Within PBEsol+SOC + Landauer transport, the N-doped Σ5 (210)[001] symmetric tilt grain boundary in bcc W (interstitial, 1.11 solute atoms per nm²) (remark: the same calculation in r2SCAN missed its lab check on pure metals' clean boundaries; the functionals differ widely on the added resistance; may not be converged) is found to have a RA_doped − RA_clean of -0.040 fΩ m², an area-specific resistance of 1.56 fΩ m², a ⟨R⟩, average electron reflection probability of 55.2 % and a conductance per area from the Landauer formula of 0.3545 ×10¹⁵ S/m².
Within r²SCAN on HSE06 geometries, a v_O-Sr_Hf pair in ordered Hf₀.₅Zr₀.₅O₂ (space group Pc) (polar orthorhombic phase, Hf and Zr in alternate (001) planes, charge -1, spin 1/2, on the O site with 2 Hf and 1 Zr at a mean 2.11 Å, about C1 symmetry, nucleus: Zr with 7 O at 2.04 to 2.27 Å, 3.53 Å from the atom with the most spin) (remark: the isotropic part lacks core polarization; in a test radical the isotropic part was over 25% off the all-electron value) is found to have a b(⁹¹Zr) (axial hf coupling, A∥ = a + 2b) of -0.68 MHz.
Within HSE06, Zr on Al's site next to Zr on Al's site in wurtzite AlN (space group P63mc) (charge -1, spin 1/2, about Cs symmetry, nucleus: N with 3 Al at 1.83 to 1.87 Å and 1 Zr at 2.12 Å, 2.12 Å from the atom with the most spin, mean of 2 alike) is found to have a ¹⁴N Fermi contact hyperfine constant of 0.71 MHz, an axial part b of the ¹⁴N hyperfine interaction (A∥ = a_iso + 2b) of 1.22 MHz, a ¹⁴N quadrupole coupling constant e²qQ/h of -0.91 MHz, an asymmetry parameter η of 0.11, an integrated spin magnetization in the atom's Voronoi volume of 0.037 electrons and a p-orbital spin population in the atom's PAW sphere of 0.010 electrons.
Within binary-encounter-Bethe (BEB) theory on Hartree-Fock orbitals with an ωB97M-V threshold, gaseous Sb(SiMe3)3 (name: tris(trimethylsilyl)antimony) (remark: this method missed its lab check) is found to have a peak value of the total electron ionisation cross-section Q_ion of 40.9 Å².
A C atom (in a molecule with no bond to the surface; bonded to 2 H and 2 C) of intact adsorbed EtCOOH on α-cristobalite SiO₂(101) surface with 2.4 OSi(CH3)3 and 2.4 OH groups per nm² (coverage 0.61 per nm²) was studied in HSE06 ΔSCF on r²SCAN+rVV10 geometries (remark: its lab check passed, but had no case like this; one of several forms of this termination; at best metastable, as a reacted form is lower), where its C 1s binding energy (referenced to the vacuum level of the adsorbate-free surface, calibrated to one measured line) equals 290.50 eV.
Within HSE06 on r²SCAN+rVV10 geometries, Sc-doped tetragonal (P42/nmc) ZrO₂ with Sc on 12.5% of cation sites and compensating vacancies on 3.12% of O sites (clamped to the polar phase's (001) plane at -2% biaxial strain, in its own lowest orientation, one quasi-random Zr28Sc4O62 cell) (remark: not checked against measurements; the polar phase is strongly distorted) is found to have a HOMO offset relative to the polar Pca2_1 film, with levels aligned at the anions of -0.14 eV and an anion-aligned conduction band edge, with the polar Pca21 film's conduction band edge as zero of 0.16 eV.
Within r2SCAN, ZrO₂:(Mg,Nb) in the polar Pca2₁ phase, on 6.25% and 12.5% of cation sites respectively (stress-free, one quasi-random Zr26Nb4Mg2O64 cell, single domain, axis 1 the long one and 3 along the polarization as counted from fluorite) (remark: not checked against measurements) is found to have a d33 of -2.0 pm/V, a d31 of -8.4 pm/V, a d32 of -3.0 pm/V, a d15 of -5.8 pm/V, a d24 of 10.2 pm/V and a d33,f with in-plane substrate clamping, along c of -4.66 pm/V.
Within LAK with a full core hole on r²SCAN geometries, the mean spectrum of 8 random O atoms in non-crystalline Ga-Zn oxide of metal composition Ga:Zn = 1:1 (defect-free, quenched sample 2, 1 eV broadening, energy scale calibrated to ZnO's measured peak) (remark: such values missed their lab check; a learned potential made the glass) is found to have an O K-edge absorption onset at a cross section of 0.25 Mb of 532.23 eV, a centroid energy of the O K-edge absorption spectrum between 528 and 548 eV of 538.72 eV, an energy of the 1st of 2 peaks in the oxygen K-edge X-ray absorption spectrum of 534.2 eV and an energy of the 2nd of 2 peaks in the O K-edge XANES of 537.1 eV.
Within r²SCAN+rVV10, CO adsorbed on bare Au(111) (coverage 0.86 per nm², intact) (remark: this method missed its lab check; the real surface's reconstruction is left out) is found to have an E_slab+ads − E_slab − E_ads,free of -0.52 eV.
Within r2SCAN, an O atom (bonded to 4 In; 3.37 Å from the defect) at an O vacancy holding two H (charge 0; as two H on metals; the missing O was bonded to 3 In and 1 Ga; nearest metals Ga at 2.1 Å, In at 2.2 Å, In at 2.2 Å, In at 2.3 Å and In at 3.6 Å) in amorphous In-Ga oxide (In:Ga = 3:1) (remark: such values missed their lab check; a learned potential made the glass) is found to have a nuclear quadrupole coupling constant C_Q of ¹⁷O of -1.84 MHz and an electric field gradient asymmetry parameter of 0.71.
Within r²SCAN+rVV10, a rearranged form of amorphous Si₃N₄ with F and NH, after adsorbing 5.2 HF per nm² (1.16 nm² cell) (remark: a rebuilt layer, which a real surface needn't reach; one patch of a glass that a learned potential made) is found to have a mean Bader charge before modification of surface Si bonded to 1 F of the added atoms of 3.21 e, a mean Bader charge of surface Si bonded to 1 added F, after modification of 3.26 e, a ⟨d(Si–N)⟩ of the intact back bonds before modification for surface Si bonded to 1 of the added F atoms of 1.740 angstrom and a mean bond distance from surface Si carrying 1 added F to its back-bonded N neighbors, intact bonds, after modification of 1.753 angstrom.
CH₃C(CH₂)CH₃ on the Al/Ru-terminated (110) surface of RuAl was studied in optB88-vdW//rev-vdW-DF2 (remark: the same calculation in rev-vdW-DF2 missed its lab check), where its chemisorption or physisorption energy (negative if bound) equals -1.20 eV and its formation energy with CH₄(g) and H₂(g) as reference states equals 2.07 eV.
Within HSE06 on r²SCAN geometries, lithium interstitial at the 90° Shockley partial in carbon (space group Fd-3m) (Burgers vector 1/6⟨112⟩, line along ⟨110⟩, glide plane (111), core structure: glide set, with the double-period reconstruction, one defect per 10.1 Å of line) (remark: the same calculation in r2SCAN missed its lab check in Si) is found to have a dislocation binding energy of the defect with charge +1, positive if attractive of 2.40 eV.
Nitrogen on the phosphorus sublattice at the In-core 90° Shockley partial dislocation in indium phosphide (space group F-43m) (Burgers vector 1/6⟨112⟩, line along ⟨110⟩, glide plane (111), core structure: glide set, with the double-period reconstruction, one defect per 16.7 Å of line) was studied in r2SCAN, where its shortest interatomic distance from N in the bulk crystal (charge state 0) equals 2.25 angstrom, its Löwdin partial charge of N in the bulk for the 0 charge state equals -0.81 e and its V_rel in bulk (charge state 0) equals -25.2 Å3.
An O atom (bonded to 2 In and 2 Ga; 3.82 Å from the defect) at an O vacancy holding one H (charge -1; as H on metal; the missing O was bonded to 3 In and 1 Ga; nearest metals Ga at 1.8 Å, In at 2.2 Å, In at 2.4 Å, In at 2.7 Å and Ga at 2.8 Å) in non-crystalline In-Ga oxide of metal composition In:Ga = 1:2 was studied in r2SCAN (remark: such values missed their lab check; a learned potential made the glass; metals trap two of the electrons, and in HSE06 such forms are almost never as stable as charge +1; includes a lasting rearrangement of the glass), where its nuclear quadrupole coupling constant C_Q of ¹⁷O equals -3.11 MHz and its electric field gradient asymmetry parameter equals 0.59.
A C atom (bonded to 3 H and Si; one of 6 alike) of intact adsorbed SiMe3(NHSiMe3) on clean (0001) surface of ruthenium (coverage 0.99 per nm²) was studied in RPBE ΔSCF on r²SCAN+rVV10 geometries (remark: not checked against measurements; at best metastable, as a reacted form is lower; the hole is probably overscreened in this small cell; a charge-transfer final state, so the main line may lie higher), where its core-level C 1s binding-energy shift (relative to C bonded to 3 H and Si in gaseous SiMe3(NHSiMe3), after adding the adsorbate-free surface's work function) equals -0.05 eV.